Computed values

DD-RSH-CAM predicts that Co incorporated on the In sublattice in InAs (remark: this charge state isn't settled) has a Co–As nearest-neighbour bond length for charge -1 of 2.51 Å and a Δr(Co) from the lattice site, q = -1 of 0.05 Å.